First-principles data

* chalcopyrite MgGeAs₂, (110) face: PBEsol E_surf 0.65 J/m2
* Tb2MgGe2 in P4/mbm, (221) surface: PBEsol E_surf 1.41 J/m2
* Ag1 Ga1 Se3 Zn1 in C222, (001) face: r²SCAN+rVV10 (remark: perhaps lowered by a distortion) E_surf 0.53 J/m2
* B1 W2 in I4/mcm, (101) face: r2SCAN E_surf 3.50 J/m2